AgPdIn₂Bi₂ in F222 / PBEsol (remark: without LO-TO splitting) / maximum zone-center phonon frequency (no LO-TO splitting) 158 cm^-1
CdPb₂SnTe₄ in P2/m / PET-MAD-S 1.6 (machine-learned potential) (remark: without LO-TO splitting) / maximum zone-center phonon frequency (no LO-TO splitting) 111 cm^-1
TiNbCN in P4/mmm / BEEF-vdW (remark: without LO-TO splitting) / maximum zone-center phonon frequency (no LO-TO splitting) 573 cm^-1
Cu2SnCl6 in R-3 / PET-OMat-S+D3(BJ) (machine-learned potential) (remark: without LO-TO splitting) / maximum zone-center phonon frequency (no LO-TO splitting) 288 cm^-1